First-principles data

Rb3Np3VS8 [R-3m]; r2SCAN+rVV10; effective mass of electrons: 3.60 m₀
CaScF5 [Immm]; r²SCAN; effective mass of electrons: 3.70 m₀
CsRbBeBr4 [P21/m]; r2SCAN+rVV10; effective mass of electrons: 0.35 m₀
SrUSn2S6 [#146]; r2SCAN+rVV10; effective mass of electrons: 45.00 m₀
Ag3AsO4 [#15]; r²SCAN; effective mass of electrons: 0.50 m₀
Ac3O4At [#123]; r²SCAN; effective mass of electrons: 0.29 m₀
Cu3SbSe3 [#62]; r²SCAN; effective mass of electrons: 0.68 m₀
MgSi(BO3)2 [R-3]; r²SCAN; effective mass of electrons: 1.30 m₀
AgHg3F7 [#12]; r²SCAN; effective mass of electrons: 0.38 m₀
RbTl2AsBr6 [#148]; r2SCAN+rVV10; effective mass of electrons: 1.30 m₀
Na3Np2PuS6 [#12]; r²SCAN; effective mass of electrons: 2.70 m₀
EuHAt [#129]; r2SCAN+rVV10; effective mass of electrons: 0.48 m₀
HgFeBrF4 [#12]; r2SCAN+U+rVV10; effective mass of electrons: 42.00 m₀
Mg4As2O [#139]; r²SCAN; effective mass of electrons: 0.30 m₀
Cu3Mn(PO4)4 [#6]; HSE06; effective mass of electrons: 0.75 m₀
Ca5GeBi2 [#62]; r2SCAN+rVV10; effective mass of electrons: 0.74 m₀
Y(CN2)F [Cmcm]; r²SCAN; effective mass of electrons: 0.60 m₀
Cu2MnSiS4 [#31]; r²SCAN; effective mass of electrons: 3.60 m₀
Ba2Sb2Se5 [P21]; r2SCAN+rVV10; effective mass of electrons: 0.51 m₀
Rb3CeAc2O6 [C2/m]; r2SCAN+U; effective mass of electrons: 0.57 m₀
C7H9N3S [#14]; r2SCAN+rVV10; effective mass of electrons: 2.40 m₀
Mg5Ni3O8 [#166]; r2SCAN+U; effective mass of electrons: 5.30 m₀
CdInVCl6 [#5]; r2SCAN+U+rVV10; effective mass of electrons: 2.00 m₀
Sr9As4S15 [#160]; r2SCAN+rVV10; effective mass of electrons: 0.99 m₀